Calculated properties

At the PW91 level, a 2D sheet of germanium selenide (GeSe) (-0.8% biaxial strain in its plane) shows an ionization energy of 4.45 eV.
At the DFT (LDA) level, metatelluric acid (H₂TeO₄) (space group No. 19) (on the lattice of H2SeO4) shows a calculated smallest direct gap of 1.646 eV.
At the DFT (LDA) level, α-B2O3 (space group P3121) shows a calculated smallest direct gap of 6.657 eV.
According to DFT (LDA), Ag4GeSe2S2 (space group P-421m) (remark: doubtful) has a density of states within about 0.4 eV of the Fermi level of 0.079 states/eV per atom.
At the DFT-PBE level, In₂B (space group No. 58) shows a density of 6.772 g/cm³, a mean distance to the nearest neighbour of 2.445 Å, a lattice constant a of 5.246 Å, a lattice constant b of 5.934 Å, a lattice constant c of 3.787 Å and a mean distance from the In site to its 3 nearest neighbours of 2.473 Å.
According to GW (G0W0 from PBE), anatase hafnia (-2% biaxial strain in the (001) plane) has a calculated band gap of 6.58 eV. When unstrained HfO2 (amorphous) is measured, the band gap is 5.7 eV (electron energy loss spectroscopy).
At the DFT-PBEsol level, a sheet of NbMoS4 (+1% uniaxial strain in its plane, at right angles to a shortest lattice vector) shows a lattice constant a of 3.225 Å, a lattice constant b of 5.665 Å, a mean distance to the nearest neighbour of 2.412 Å, a height between the outermost atoms of 3.106 Å, a shortest distance from Mo to its first shell of neighbours of 2.407 Å and a longest distance from Mo to its first shell of neighbours of 2.408 Å.
According to r2SCAN+rVV10, Cs2PbCdBr6 (space group Pmm2) (remark: doubtful) has a hole mass (harmonic mean over directions) of 0.215 m_e.
At the DFT-PBEsol level, tetragonal rutile vanadium dioxide shows a magnetic moment of 0.33 μB per atom.
According to DFT-PBEsol, Ga2Se3 (space group R-3c) has a lattice constant a of 6.484 Å, a lattice constant c of 17.53 Å, a density of 5.877 g/cm³, a mean distance to the nearest neighbour of 2.526 Å, a shortest distance from Ga to its first shell of neighbours of 2.526 Å and a longest distance from Ga to its first shell of neighbours of 2.669 Å.
According to DFT-PBE, AuCuPtSn (space group F-43m) has a formation energy of -0.12 eV per atom.
At the PET-MAD-S 1.6 (machine-learned potential) level, Zn₃Hg₂SeTe₄ (space group No. 44) shows a formation energy of -0.46 eV per atom.